Relaxed structures from a DFT study of Nb on Si's site at the Si core of the 90° Shockley partial in SiC (F-43m)

They can include metastable forms and reference structures, such as a clean host or a free molecule. Learned potentials proposed many of the starting structures, and made any amorphous part.

The defect in the dipole's cell (C288NbSi287, charge +1), relaxed in r2SCAN:
576
Lattice="15.0888 -15.1411 0.0158 16.9147 15.1411 -0.0209 0 0 12.3218" pbc="T T T"
C 12.054 -10.414 0.01
Si 13.836 -9.779 0.009
C 8.441 -7.881 0.018
C 13.823 -7.882 0.007
Si 15.609 -7.255 0.006
C 15.646 -5.364 0.005
C 20.927 -5.383 0.005
Si 22.699 -4.787 0.022
Si 6.59 -4.698 0.01
Si 12.096 -4.713 0.003
Si 17.436 -4.735 0.003
C 22.753 -2.902 0.024
C 27.84 -2.917 0.007
C 6.508 -2.803 0.008
C 17.544 -2.846 0
Si 2.846 -2.199 0.003
C 2.606 -0.31 0.029
C 14.31 -0.31 -0.001
Si 0.801 0.322 0.003
Si 6.042 0.362 0.016
C 16.286 2.213 -0.004
C 27.267 2.158 0.006
Si 18.088 2.843 -0.006
Si 29.042 2.829 -0.006
Si 12.835 2.905 -0.002
C 18.156 4.734 0
C 23.55 4.682 0.029
C 12.869 4.767 0.005
Si 25.351 5.328 0.005
Si 14.633 5.38 0.002
Si 19.951 5.353 0.005
C 9.338 7.243 -0.004
C 14.634 7.255 0.005
C 19.964 7.252 0.003
Si 11.103 7.854 0.018
Si 16.397 7.887 0
Si 21.751 7.884 0.007
C 11.078 9.715 0.047
C 16.355 9.773 -0.005
C 21.724 9.789 -0.002
Si 12.823 10.355 0.005
Si 18.116 10.406 -0.009
Si 14.463 12.907 -0.018
Si 10.943 0.508 0.126
Si 23.546 2.754 0.065
Si 24.522 -2.324 0.17
C 25.056 -0.5 0.606
Si 8.843 0.545 1.129
C 26.589 -0.493 1.316
C 9.464 -2.733 1.396
C 13.051 -12.935 1.547
Si 14.811 -12.296 1.55
C 14.737 -10.406 1.548
C 20.032 -10.373 1.531
Si 16.505 -9.772 1.547
C 11.131 -7.887 1.547
C 16.491 -7.885 1.545
C 21.775 -7.883 1.537
Si 12.932 -7.255 1.548
Si 18.262 -7.252 1.543
Si 23.545 -7.293 1.549
C 12.968 -5.35 1.548
C 18.293 -5.371 1.543
Si 20.068 -4.755 1.545
Si 9.365 -4.691 1.517
Si 14.778 -4.729 1.546
C 20.152 -2.871 1.539
C 3.776 -2.824 1.543
C 14.889 -2.835 1.546
Si 16.708 -2.203 1.538
Si 11.395 -2.129 1.526
C 22.174 -0.383 1.489
C 16.946 -0.317 1.525
Si 18.771 0.311 1.498
Si 30.168 0.311 1.511
C 3.259 2.226 1.533
C 13.661 2.228 1.539
C 18.966 2.199 1.528
C 8.457 2.335 1.455
Si 20.799 2.803 1.533
Si 4.982 2.899 1.515
Si 15.439 2.855 1.539
Si 10.214 2.963 1.521
C 15.499 4.739 1.542
C 20.847 4.708 1.543
C 26.244 4.667 1.539
C 10.223 4.804 1.536
Si 6.695 5.403 1.505
Si 11.994 5.388 1.543
Si 17.277 5.368 1.54
C 17.286 7.257 1.541
Si 13.746 7.875 1.547
Si 19.064 7.885 1.54
C 13.709 9.75 1.548
C 19.026 9.78 1.535
Si 15.455 10.395 1.536
Si 20.798 10.419 1.533
C 15.361 12.28 1.523
Si 17.095 12.929 1.522
C 16.881 14.821 1.518
Si 11.131 -9.807 1.552
Si 7.54 -7.24 1.56
C 23.54 -5.446 1.559
C 7.54 -5.296 1.552
Si 25.289 -4.838 1.625
Si 21.926 -2.273 1.554
Si 26.962 -2.33 1.555
Si 5.536 -2.16 1.554
C 5.321 -0.269 1.608
C 11.787 -0.282 1.583
Si 3.464 0.342 1.562
Si 13.533 0.341 1.555
Si 26.269 2.725 1.552
Si 22.654 5.324 1.568
C 11.988 7.247 1.556
C 22.663 7.25 1.55
C 25.261 -2.995 1.715
C 24.386 2.107 1.657
Si 23.922 0.231 1.869
C 9.202 -0.146 2.886
Nb 8.499 -2.046 3.031
C 29.274 -0.336 3.011
Si 21.345 0.268 3.019
Si 27.399 0.264 2.963
Si 7.58 2.953 3.006
C 7.58 4.801 3.039
C 15.713 -12.927 3.089
Si 17.461 -12.287 3.092
C 12.05 -10.422 3.089
C 17.394 -10.404 3.086
Si 13.834 -9.783 3.087
Si 19.148 -9.763 3.08
C 8.441 -7.885 3.097
C 13.823 -7.886 3.086
C 19.132 -7.891 3.082
Si 15.609 -7.257 3.085
Si 20.895 -7.275 3.079
Si 10.239 -7.244 3.085
C 15.647 -5.366 3.084
C 20.903 -5.418 3.084
C 10.261 -5.308 3.074
Si 22.669 -4.846 3.092
Si 6.603 -4.675 3.097
Si 12.091 -4.705 3.087
Si 17.435 -4.736 3.083
C 22.676 -3.021 3.089
C 27.843 -2.904 3.102
C 12.183 -2.801 3.096
C 17.54 -2.848 3.08
C 6.461 -2.738 3.097
Si 2.839 -2.203 3.089
Si 14.05 -2.187 3.091
Si 19.331 -2.224 3.077
C 2.615 -0.31 3.088
C 14.313 -0.304 3.111
C 19.552 -0.336 3.056
Si 0.813 0.322 3.071
Si 16.121 0.326 3.085
Si 10.95 0.407 3.089
C 16.293 2.213 3.078
C 21.662 2.156 3.097
C 27.243 2.163 3.065
C 5.832 2.334 3.066
C 11.048 2.275 3.059
Si 18.094 2.84 3.073
Si 29.031 2.818 3.061
Si 12.816 2.878 3.076
C 12.856 4.749 3.083
C 18.16 4.732 3.079
C 23.546 4.68 3.129
Si 25.351 5.323 3.087
Si 9.343 5.404 3.072
Si 14.626 5.371 3.082
Si 19.955 5.351 3.083
C 14.628 7.248 3.085
C 9.337 7.253 3.082
C 19.967 7.254 3.08
Si 11.106 7.849 3.102
Si 16.393 7.883 3.081
Si 21.756 7.887 3.086
C 11.087 9.7 3.129
C 16.351 9.769 3.077
C 21.731 9.802 3.077
Si 12.822 10.358 3.095
Si 18.111 10.402 3.074
C 18.007 12.292 3.065
Si 14.458 12.916 3.056
Si 6.003 0.479 3.208
Si 23.535 2.755 3.186
Si 24.356 -2.349 3.267
C 23.845 -0.514 3.731
Si 8.123 0.524 4.261
C 22.307 -0.503 4.405
C 26.732 -0.381 4.548
C 8.44 2.328 4.543
C 13.036 -12.939 4.623
Si 14.805 -12.301 4.628
C 14.733 -10.41 4.629
C 20.031 -10.37 4.627
Si 11.15 -9.785 4.631
Si 16.503 -9.775 4.627
C 11.141 -7.875 4.625
C 16.488 -7.888 4.626
C 21.777 -7.882 4.62
Si 12.937 -7.25 4.626
Si 18.259 -7.257 4.622
Si 23.545 -7.283 4.637
Si 7.539 -7.242 4.639
C 12.973 -5.35 4.623
C 18.288 -5.378 4.624
C 23.542 -5.43 4.645
C 7.542 -5.302 4.633
Si 20.062 -4.768 4.623
Si 9.368 -4.701 4.628
Si 14.781 -4.73 4.625
C 20.138 -2.894 4.621
C 3.759 -2.842 4.638
C 14.895 -2.84 4.626
Si 21.908 -2.33 4.612
Si 26.956 -2.273 4.632
Si 5.502 -2.162 4.644
Si 16.71 -2.204 4.622
C 16.949 -0.318 4.622
Si 3.409 0.334 4.646
Si 18.751 0.315 4.603
Si 30.147 0.309 4.571
C 3.254 2.226 4.62
C 13.649 2.228 4.621
C 18.954 2.204 4.617
Si 20.78 2.817 4.622
Si 26.339 2.805 4.638
Si 4.979 2.904 4.618
Si 10.206 2.912 4.597
Si 15.435 2.851 4.618
C 15.496 4.736 4.622
C 20.84 4.718 4.628
C 26.279 4.711 4.623
C 10.216 4.771 4.608
Si 6.698 5.4 4.592
Si 11.987 5.376 4.626
Si 17.277 5.364 4.62
C 11.985 7.238 4.638
C 17.285 7.253 4.621
C 22.66 7.255 4.631
Si 13.745 7.869 4.627
Si 19.062 7.88 4.621
C 13.711 9.741 4.628
C 19.022 9.773 4.615
Si 15.455 10.396 4.617
Si 20.792 10.41 4.619
C 15.36 12.285 4.603
Si 17.096 12.93 4.604
C 16.883 14.823 4.585
Si 25.298 -4.826 4.684
C 25.275 -2.975 4.74
C 9.462 -2.755 4.678
Si 11.351 -2.137 4.656
C 5.159 -0.29 4.681
C 11.603 -0.256 4.695
Si 13.466 0.35 4.651
C 24.558 2.141 4.741
Si 22.647 5.336 4.65
Si 24.988 0.257 4.954
C 7.83 -0.285 5.963
Si 21.518 0.258 6.049
Si 8.295 -2.137 6.131
C 19.64 -0.339 6.103
C 29.357 -0.339 6.127
Si 27.564 0.263 6.082
C 21.694 2.157 6.138
C 5.875 2.252 6.142
Si 7.586 2.937 6.103
C 7.579 4.789 6.125
Si 9.344 5.39 6.148
Si 14.463 12.907 6.144
C 15.707 -12.927 6.17
Si 17.456 -12.286 6.171
C 12.054 -10.415 6.172
C 17.394 -10.399 6.167
Si 13.836 -9.779 6.171
Si 19.147 -9.746 6.161
C 8.441 -7.882 6.179
C 13.823 -7.882 6.168
C 19.137 -7.873 6.162
Si 10.241 -7.25 6.168
Si 15.609 -7.255 6.167
Si 20.906 -7.255 6.161
C 15.646 -5.364 6.167
C 20.927 -5.383 6.166
C 10.274 -5.334 6.157
Si 22.699 -4.787 6.183
Si 6.59 -4.701 6.176
Si 12.097 -4.716 6.164
Si 17.436 -4.735 6.164
C 22.753 -2.902 6.185
C 27.84 -2.917 6.169
C 6.507 -2.807 6.166
C 12.212 -2.82 6.168
C 17.544 -2.846 6.162
Si 2.847 -2.199 6.181
Si 14.053 -2.194 6.167
Si 19.343 -2.222 6.153
C 2.61 -0.31 6.193
C 14.308 -0.312 6.167
Si 0.803 0.322 6.165
Si 16.107 0.325 6.154
Si 6.044 0.36 6.178
C 16.286 2.212 6.16
C 27.267 2.158 6.167
C 11.077 2.35 6.152
Si 18.087 2.843 6.156
Si 23.546 2.754 6.227
Si 29.042 2.829 6.155
Si 12.832 2.903 6.16
C 18.155 4.733 6.162
C 23.55 4.681 6.19
C 12.868 4.766 6.166
Si 25.351 5.327 6.167
Si 14.632 5.379 6.164
Si 19.951 5.353 6.166
C 9.338 7.242 6.158
C 14.633 7.255 6.167
C 19.964 7.252 6.164
Si 11.102 7.853 6.181
Si 16.396 7.887 6.161
Si 21.751 7.883 6.169
C 11.078 9.714 6.208
C 16.355 9.773 6.158
C 21.723 9.787 6.158
Si 12.823 10.355 6.167
Si 18.115 10.406 6.156
C 18.011 12.296 6.151
Si 24.522 -2.324 6.331
Si 10.927 0.507 6.3
C 25.056 -0.5 6.767
Si 8.823 0.51 7.329
C 26.588 -0.493 7.477
C 9.407 -2.735 7.615
C 8.452 2.319 7.623
C 13.051 -12.935 7.708
Si 14.812 -12.296 7.711
C 14.738 -10.406 7.709
C 20.031 -10.37 7.689
Si 11.131 -9.807 7.714
Si 16.505 -9.772 7.708
C 11.13 -7.887 7.711
C 16.491 -7.886 7.706
C 21.775 -7.884 7.697
Si 12.931 -7.255 7.71
Si 18.262 -7.253 7.704
Si 23.545 -7.293 7.711
Si 7.542 -7.235 7.721
C 12.967 -5.351 7.71
C 18.293 -5.371 7.704
C 23.54 -5.446 7.72
C 7.546 -5.297 7.709
Si 20.068 -4.755 7.706
Si 9.363 -4.667 7.674
Si 14.776 -4.73 7.708
C 20.152 -2.871 7.7
C 3.813 -2.814 7.718
C 14.888 -2.837 7.711
Si 21.926 -2.273 7.715
Si 26.961 -2.33 7.716
Si 16.707 -2.204 7.702
Si 5.594 -2.146 7.734
Si 11.347 -2.146 7.689
C 22.175 -0.383 7.65
C 11.764 -0.296 7.749
C 16.945 -0.318 7.688
Si 3.473 0.344 7.724
Si 13.511 0.332 7.72
Si 18.77 0.311 7.66
Si 30.168 0.312 7.672
C 3.26 2.228 7.693
C 13.652 2.221 7.701
C 18.966 2.199 7.69
Si 26.269 2.726 7.713
Si 20.799 2.803 7.695
Si 4.98 2.903 7.676
Si 15.432 2.852 7.701
Si 10.204 2.952 7.684
C 15.497 4.737 7.703
C 20.848 4.709 7.704
C 26.244 4.667 7.701
C 10.22 4.797 7.698
Si 22.654 5.327 7.729
Si 6.696 5.403 7.667
Si 11.99 5.383 7.705
Si 17.277 5.368 7.702
C 11.987 7.244 7.717
C 17.288 7.259 7.702
C 22.665 7.252 7.711
Si 13.745 7.873 7.708
Si 19.067 7.889 7.702
C 13.709 9.749 7.71
C 19.035 9.786 7.697
Si 15.455 10.395 7.699
Si 20.812 10.429 7.698
C 15.361 12.28 7.687
Si 17.095 12.93 7.687
C 16.882 14.821 7.68
Si 25.289 -4.838 7.786
C 5.334 -0.259 7.774
C 24.386 2.107 7.818
C 25.26 -2.996 7.876
Si 23.922 0.231 8.031
C 9.096 -0.276 9.055
Si 27.399 0.264 9.124
C 15.713 -12.926 9.25
C 17.395 -10.403 9.247
Si 13.834 -9.783 9.249
Si 19.149 -9.761 9.241
C 13.823 -7.886 9.248
C 19.132 -7.89 9.243
Si 15.609 -7.257 9.246
Si 20.895 -7.274 9.24
Si 10.235 -7.233 9.247
C 15.647 -5.367 9.246
C 20.903 -5.418 9.245
C 10.256 -5.301 9.235
Si 12.082 -4.704 9.249
Si 17.435 -4.737 9.244
C 17.541 -2.849 9.241
Si 2.854 -2.199 9.25
Si 19.332 -2.224 9.238
Si 8.593 -2.099 9.182
C 2.619 -0.308 9.248
C 19.553 -0.336 9.217
C 29.274 -0.336 9.172
Si 0.816 0.323 9.231
Si 16.115 0.325 9.246
Si 21.346 0.268 9.18
C 11.018 2.239 9.219
C 16.291 2.212 9.238
C 27.243 2.164 9.226
C 5.823 2.35 9.228
Si 18.093 2.841 9.234
Si 29.031 2.818 9.222
Si 12.795 2.858 9.236
Si 7.578 2.951 9.172
C 12.847 4.736 9.244
C 18.161 4.735 9.239
C 7.58 4.802 9.201
Si 25.352 5.326 9.248
Si 9.342 5.402 9.233
Si 14.62 5.364 9.243
Si 19.958 5.357 9.244
C 14.627 7.244 9.246
C 9.337 7.252 9.243
C 19.975 7.264 9.241
Si 16.393 7.882 9.242
Si 21.768 7.903 9.247
C 16.354 9.769 9.238
C 21.758 9.829 9.237
Si 18.116 10.405 9.235
C 18.016 12.295 9.226
Si 14.456 12.916 9.217
Si 17.462 -12.286 9.253
C 12.05 -10.422 9.251
C 8.441 -7.883 9.258
Si 22.669 -4.846 9.253
Si 6.646 -4.64 9.256
C 22.676 -3.02 9.25
C 27.842 -2.904 9.263
C 12.166 -2.804 9.257
C 6.64 -2.668 9.253
Si 14.034 -2.189 9.251
C 14.305 -0.307 9.271
Si 10.872 0.352 9.251
C 21.662 2.156 9.257
Si 23.535 2.756 9.347
C 23.547 4.682 9.29
Si 11.105 7.848 9.263
C 11.087 9.699 9.29
Si 12.822 10.358 9.255
Si 24.356 -2.349 9.428
Si 6.01 0.501 9.376
C 23.846 -0.514 9.892
Si 8.105 0.518 10.404
C 22.308 -0.503 10.566
C 26.732 -0.38 10.709
Si 30.147 0.309 10.731
C 8.441 2.323 10.708
C 16.883 14.824 10.744
C 13.037 -12.938 10.783
Si 14.806 -12.301 10.788
C 14.734 -10.409 10.79
C 20.029 -10.366 10.79
Si 11.149 -9.783 10.791
Si 16.503 -9.775 10.788
C 11.14 -7.871 10.785
C 16.488 -7.889 10.787
C 21.776 -7.88 10.78
Si 18.259 -7.257 10.783
Si 23.545 -7.282 10.797
Si 7.54 -7.235 10.798
Si 12.936 -7.249 10.787
C 18.288 -5.378 10.785
C 23.542 -5.429 10.805
C 7.545 -5.3 10.796
C 12.971 -5.35 10.784
Si 20.062 -4.768 10.783
Si 25.298 -4.826 10.844
Si 9.359 -4.666 10.784
Si 14.779 -4.73 10.785
C 20.138 -2.895 10.782
C 3.795 -2.833 10.784
C 14.893 -2.841 10.782
C 9.399 -2.734 10.777
Si 21.909 -2.33 10.773
Si 26.955 -2.272 10.793
Si 16.709 -2.204 10.78
Si 5.558 -2.145 10.785
Si 11.304 -2.149 10.81
C 5.16 -0.283 10.842
C 16.949 -0.319 10.78
Si 3.411 0.335 10.807
Si 13.452 0.344 10.805
Si 18.751 0.315 10.763
C 3.253 2.228 10.782
C 13.642 2.224 10.78
C 18.954 2.205 10.777
Si 15.431 2.849 10.777
Si 20.78 2.818 10.782
Si 26.339 2.806 10.799
Si 4.976 2.909 10.779
Si 10.198 2.907 10.756
C 15.495 4.735 10.782
C 20.841 4.72 10.788
C 26.279 4.712 10.783
C 10.216 4.769 10.768
Si 22.648 5.339 10.81
Si 6.697 5.403 10.751
Si 11.985 5.373 10.786
Si 17.277 5.365 10.78
C 11.985 7.236 10.799
C 17.287 7.255 10.781
C 22.663 7.259 10.792
Si 13.745 7.868 10.788
Si 19.066 7.885 10.781
C 13.711 9.741 10.788
C 19.031 9.779 10.775
Si 15.455 10.396 10.776
Si 20.806 10.42 10.774
C 15.36 12.285 10.762
Si 17.096 12.931 10.76
C 25.275 -2.975 10.901
C 11.586 -0.268 10.851
C 24.558 2.141 10.902
Si 24.988 0.258 11.115
C 7.826 -0.275 12.127
Si 8.291 -2.124 12.217
Si 21.518 0.258 12.209
Si 27.564 0.263 12.243
C 15.706 -12.927 12.331
Si 17.455 -12.286 12.332
C 17.394 -10.399 12.329
Si 19.147 -9.745 12.323
C 19.137 -7.873 12.324
Si 20.906 -7.255 12.322
Si 10.24 -7.246 12.327
C 10.271 -5.325 12.314
C 12.21 -2.818 12.318
Si 14.054 -2.192 12.32
Si 19.343 -2.222 12.313
C 19.64 -0.339 12.263
C 29.357 -0.339 12.287
Si 16.109 0.326 12.31
C 21.694 2.157 12.299
C 5.875 2.254 12.305
C 11.08 2.351 12.311
Si 7.586 2.944 12.255
C 7.578 4.794 12.285
Si 9.344 5.392 12.306
C 18.011 12.296 12.302
